{"formula": "Y-Pt-In compound YPtIn", "sg": "P-62m, hexagonal", "xc": "DFT-r2SCAN", "mean interband ε2 from 800 to 2500 nm": 22}